formula; case; functional; remark; result
α-cristobalite SiO2(101) surface with 4.9 single silanol groups/nm²; "reaction O-SiHCl2* + H → O-SiCl2* + H2 (hydrogen abstraction by a radical; following O-H* + SiHCl3 → O-SiHCl2* + HCl; the grafted Si is bonded to one O of the surface), 1.63 nm² supercell"; r²SCAN+rVV10; -; "E_HOMO (slab, vs. vacuum, after reaction, any gas product removed) -6.33 eV; lowest unoccupied orbital energy of the slab on the vacuum scale after the step, once any gaseous product has left -3.74 eV; change in outward dipole moment per cell from the pre-reaction to the post-reaction surface (any gaseous product removed) -0.03 e Å"
Si(111):H (1 H per top Si); etch step (*Si)SiHCl2 + HCl(g) → *SiH + SiHCl3(g) (HCl breaking the last Si-Si back bond), 1.15 nm² surface cell; r²SCAN+rVV10; its k-points omit Γ, so the gap may be too wide; "highest occupied level of the slab relative to the vacuum level before reaction -5.31 eV; energy of the lowest unoccupied state of the initial slab, referenced to vacuum -3.88 eV; highest occupied eigenvalue of the reacted slab, referenced to the vacuum level, with no gas-phase products present -5.05 eV"
TiO2 (anatase) (101) surface, clean before treatment, with O loss of 7.8 atoms/nm² compensated by 2 Cl per lost O; 1.16 nm² surface cell; r²SCAN+rVV10; a rebuilt layer, which a real surface needn't reach; "VBM position of the slab on the absolute vacuum scale -8.28 eV; LUMO energy of the slab with respect to the vacuum level -6.27 eV"
β-Si3N4(0001) with a mixed termination of 6.0 NH2 nm⁻² and 6.0 NH nm⁻²; "etch step (*N)2SnF2 + H2O(g) → (*N)SnF2(OH) + *NH (H2O breaking the Sn-N back bond; once the site has reacted with 1 HF; Sn in place of the reacting Si atom; the site also has a dative bond to *NH2), 1.50 nm² surface cell"; r²SCAN+rVV10; -; "highest occupied level of the slab relative to the vacuum level before reaction -4.71 eV; energy of the lowest unoccupied state of the initial slab, referenced to vacuum -1.01 eV; change in the slab's outward dipole per simulation cell from the unreacted surface to the products before desorption -0.45 e Å"
amorphous HfO2 with 6.7 OH per nm²; full inhibitor layer of (diethylamino)trimethylsilane (bound by SiMe3(NEt2) + H* → SiC3H9* + C4H11N), 1.19 nm² cell, 2.5 molecules per nm²; r²SCAN+rVV10; one patch of a glass that a learned potential made; "highest occupied Kohn-Sham eigenvalue of the slab, measured from the vacuum level -5.58 eV; lowest unoccupied level of the slab relative to vacuum -1.20 eV"
dimerized Si0.5Ge0.5(100) (2×1) with one H at each end of every dimer, after O adsorption at an areal density of 3.3 atoms per nm²; 1.23 nm² surface cell; HSE06//r²SCAN+rVV10; "a rebuilt layer, which a real surface needn't reach; one random arrangement of the alloy; r2SCAN+rVV10 missed its lab check on level shifts"; "VBM position of the slab on the absolute vacuum scale -5.32 eV; LUMO energy of the slab with respect to the vacuum level -3.33 eV"